Computed values

r²SCAN predicts that BaSbO₂F (Cmcm) has a mean atomic volume of 19 Å3/atom.

r²SCAN gives MgB₄O₇ (Cmcm) an energy above the convex hull of 21 meV atom⁻¹, a cohesive energy of 6.54 eV atom⁻¹ and a density ρ of 3.29 g/cm³.

r2SCAN shifted to the HSE06 gap gives Ag₅F₇ (P-1) a zero-frequency electronic refractive index of 3.33, an ε_inf of 11.1, a long-wavelength refractive-index anisotropy of 2.637, a birefringence (λ = 589 nm) of 0.751, an energy at which direct absorption first reaches 1 per micrometre of 0.80 eV and a calculated offset of the absorption onset above the band gap of 0.02 eV.

r2SCAN+rVV10 gives Cs₃CaNp₃S₈ (R-3m) a mean atomic volume of 31 Å3/atom.

r2SCAN+rVV10 gives HgIn₂PaI₆ (R3) a mean Bader charge on mercury atoms of -0.02 e, a mean Bader charge on indium atoms of 0.66 e, a mean Bader charge on protactinium atoms of 2.08 e and a mean Bader charge on iodine atoms of -0.56 e.

r2SCAN+rVV10 predicts that linarite (PbCu(SO₄)(OH)₂) has a net magnetization of 0.095 T.

r2SCAN+rVV10 gives Y4AgTeSe2 (P2/m) a N(EF) including spin-orbit coupling of 0.57 per eV per atom.

r²SCAN predicts that La₃Ir₂Pd₂Si₄ (Immm) has an unscreened intraband plasma energy of 2.85 eV, a smallest eigenvalue of the unscreened plasma frequency tensor of 2.54 eV, a lowest plasmon energy of 14.58 eV, a percentage of solar radiation absorbed by an opaque slab of 50 %, a visible light transmission (VLT) through a 10 nm film of 37 % and a width of the photon-energy range with hyperbolic dispersion of 0.00 eV.

r2SCAN+rVV10 predicts that Y10B2Br15 (P-1) has a mean atomic volume of 28 Å3/atom.

r²SCAN gives ScCu₂Au₈ (C2/m) a N(EF) including spin-orbit coupling of 0.29 per eV per atom.

r2SCAN+rVV10 predicts that KBeCl₃ (C2/m) has a Be–Cl nearest-neighbor distance of 1.98 angstrom and a K–Cl nearest-neighbor distance of 3.21 angstrom.

r²SCAN gives NbMn₂Pt (P4/mmm) an ε2 at 3 eV excluding the intraband (Drude) term of 20 and an ε2 at 5 eV excluding the intraband (Drude) term of 9.3.

r2SCAN+rVV10 predicts that LiSrSeI (R-3m) has a mh* (ab plane) of 1.4 m₀ and a hole eff. mass (c direction) of 1.6 m₀.

r2SCAN+rVV10 predicts that Cs2Li2GeCl6 (C2/m) has an electron effective mass perpendicular to the ab plane of 0.52 m₀, an electron effective mass along b of 0.56 m₀ and a conduction-band effective mass along a of 1.3 m₀.

r2SCAN + spin-orbit coupling predicts that C₆H₁₃NO₃ (P-1) has a VB spin splitting of 0.00 meV, a VB spin-splitting coefficient α of 0.00 eV Å, a spin splitting ΔCB of 0.00 meV and a conduction-band spin-splitting coefficient α of 0.00 eV Å.

r2SCAN+rVV10 predicts that C₃H₅F₅O₂S (P2₁/c) has a H–O nearest-neighbor distance of 1.01 angstrom, a C–H nearest-neighbor distance of 1.09 angstrom, a C–O nearest-neighbor distance of 1.23 angstrom and a S–F nearest-neighbor distance of 1.60 angstrom.